[hybrid DFT (HSE06)] m-HfO2, rhodium at the hafnium position, q = +1, S = 1, approximate C1 symmetry: integrated spin density summed over all Hf sites = 0.00 electrons, integrated spin density summed over all O sites = 0.85 electrons, integrated spin density summed over all Rh sites = 1.15 electrons